* gas-phase dissociative ionization e⁻ + n-C6H14 → CH3CH2CH2CH2CH2⁺ (rearranged) + CH3 + 2 e⁻, parent molecule: hexane: r2SCAN-D4//ωB97X-D3(BJ) thermochemical onset at 0 K 10.36 eV
* the gas-phase dissociative electron attachment e⁻ + SiF3(NiPr2) → SiF3⁻ + NiPr2: r2SCAN-D4//ωB97X-D3(BJ) (remark: not checked against measurements) thermochemical onset at 0 K 2.00 eV
* gas-phase ion-pair dissociation e⁻ + LaOCl → LaCl⁺ + O⁻ + e⁻: ωB97M-V//ωB97X-D3(BJ) (remark: not checked against measurements) thermochemical onset at 0 K 11.76 eV
* gas-phase DEA reaction CH<sub>2</sub>ClBr + e⁻ → CH<sub>2</sub>Cl + Br⁻: r2SCAN-D4//ωB97X-D3(BJ) (remark: not checked against measurements) thermochemical onset at 0 K -0.75 eV
* gas-phase dissociative ionization e⁻ + GaCl2(dmae) → GaCl(dmae) + Cl⁺ + 2 e⁻, dmae: 2-dimethylaminoethoxo: r2SCAN-D4//ωB97X-D3(BJ) (remark: not checked against measurements) thermochemical onset at 0 K 17.50 eV
* gas-phase DEA reaction CFClI + e⁻ → CFCl⁻ + I: PBE0-D3(BJ)//ωB97X-D3(BJ) (remark: not checked against measurements) thermochemical onset at 0 K 0.38 eV
* gas-phase DEA reaction CHF<sub>2</sub>CF<sub>2</sub> + e⁻ → C<sub>2</sub>HF<sub>3</sub> + F⁻, parent molecule: 1,1,2,2-tetrafluoroethyl radical: ωB97M-V//ωB97X-D3(BJ) (remark: not checked against measurements) thermochemical onset at 0 K -0.81 eV
* gas-phase electron-impact dissociative ionization InCl<sub>2</sub> + e⁻ → Cl⁺ + InCl + 2e⁻: ωB97M-V//ωB97X-D3(BJ) (remark: not checked against measurements) thermochemical onset at 0 K 14.86 eV
* gas-phase dissociative electron attachment e⁻ + AlCpH2 → AlH2 + Cp⁻: ωB97M-V//ωB97X-D3(BJ) (remark: not checked against measurements) thermochemical onset at 0 K 1.72 eV
* gas-phase dissociative electron attachment e⁻ + nOctSH → CH3CH2CH2CH2CH2CH2CH2CH2S + H⁻, parent molecule: 1-octanethiol: r2SCAN-D4//ωB97X-D3(BJ) (remark: not checked against measurements) thermochemical onset at 0 K 2.86 eV
* IrCl3⁺ + Cl + 2e⁻ channel in electron ionization of gaseous IrCl4: ωB97M-V//ωB97X-D3(BJ) (remark: not checked against measurements; a ground state's spin is unsure) thermochemical onset at 0 K 11.67 eV
* gas-phase dissociative electron attachment e⁻ + Si(OH)3(OEt) → Si(OH)3 + OEt⁻: B2GP-PLYP-D3(BJ)//ωB97X-D3(BJ) (remark: not checked against measurements) thermochemical onset at 0 K 3.68 eV
* e + Ir(CO)(NO) → CO + Ir(NO)+ + 2e (dissociative ionization, gas phase): B2GP-PLYP-D3(BJ)//ωB97X-D3(BJ) (remark: not checked against measurements; includes a large, rough spin-orbit shift; spin-contaminated) thermochemical onset at 0 K 11.43 eV
* gas-phase ion-pair formation e⁻ + SiPh(OMe) → SiPh⁺ + OCH3⁻ + e⁻: ωB97M-V//ωB97X-D3(BJ) (remark: not checked against measurements) thermochemical onset at 0 K 9.61 eV
* the gas-phase ion-pair formation e⁻ + TaF4(NH2) → TaF3(NH2)⁺ + F⁻ + e⁻: PBE0-D3(BJ)//ωB97X-D3(BJ) (remark: not checked against measurements) thermochemical onset at 0 K 9.63 eV
* gas-phase EI fragmentation MoCl<sub>2</sub>Br<sub>3</sub> + e⁻ → [MoCl<sub>2</sub>Br<sub>2</sub>]⁺ + Br + 2e⁻: B2GP-PLYP-D3(BJ)//ωB97X-D3(BJ) (remark: not checked against measurements) thermochemical onset at 0 K 9.84 eV